| Formula | System | Functional | Remark | net Bader charge of the platinum atom in the ground state [e] | QTAIM charge of Pt in the presence of the core hole, including the hole's charge [e] | Initial-state ΔBE(Pt 4f7/2) range across like atoms (max − min) [eV] |
|---|---|---|---|---|---|---|
| clean Pt(111) surface | surface Pt atom (bonded to 9 Pt, and to O of the adsorbate; level with the adsorbate-free surface's top heavy atom; one of 6 alike) beside reacted O3 (split into O2 (on Pt) and O (on Pt)), θ = 0.94 nm⁻² | r²SCAN on r²SCAN+rVV10 geometries | other products may be lower | 0.16 | 0.18 | 0.20 |